According to PBEsol on r2SCAN geometries, chromium impurity atoms dissolved in Nb2N (#162) (chemical-potential range limited by precipitation of the pure elements or by vacancies forming spontaneously, without other compounds as competing phases) (remark: not checked against measurements) has an equilibrium interstitial diffusion activation energy Q in the Nb-rich limit, measured from its lowest-energy site of 4.53 eV and an equilibrium interstitial diffusion activation energy Q in the N-rich limit, measured from its lowest-energy site of 6.14 eV.

According to PBEsol ΔSCF on r2SCAN+rVV10 geometries, a surface Hf atom (bonded to 4 F and 4 O; 2.2 Å below the adsorbate-free surface's top heavy atom) beside intact adsorbed H2O on F-terminated m-HfO2(-111) (18.3 F nm⁻²) (adsorbed at a surface density of 0.76 × 10¹⁴ per cm²) (remark: its lab check passed, but had no case like this; the surface is metastable, as it has a lower form; its calibration, in a metal, may not carry over; a bond of the surface opens; less sure for a transition metal in a compound) has a Hf 4f7/2 core ionization energy (relative to the vacuum level of the surface with no adsorbate, calibrated using one experimental peak) of 24.38 eV.

According to transition-state theory with Eckart tunneling on PBE0-D3(BJ)//ωB97X-D3(BJ), the abstraction GeCl4(g) + GeH3(g) → GeCl3(g) + GeH3Cl(g) has a common logarithm of the high-pressure limiting rate coefficient in cm³ molecule⁻¹ s⁻¹ at 100 °C of -14.3, a common logarithm of the high-pressure limiting rate coefficient in cm³ molecule⁻¹ s⁻¹ at 200 °C of -13.9, a common logarithm of the high-pressure limiting rate coefficient in cm³ molecule⁻¹ s⁻¹ at 300 °C of -13.7 and a common logarithm of the high-pressure limiting rate coefficient in cm³ molecule⁻¹ s⁻¹ at 400 °C of -13.5.

According to r2SCAN molecular dynamics, a PKA on the P sublattice of GaP (#216) (primary knock-on atom with 4 bonds to gallium, 0 K simulation cell of 144 atoms, launched roughly 3° off [-1-1-1] and 3° from head-on toward a bonded neighbor, launch line passing 0.1 Å from the gallium atom 2.4 Å ahead) (remark: not checked against measurements; the pseudopotentials are a few % off in the closest collision) has a threshold displacement energy for any permanent damage of 13.7 eV and a displacement threshold Td for generating any Frenkel pair of 13.7 eV.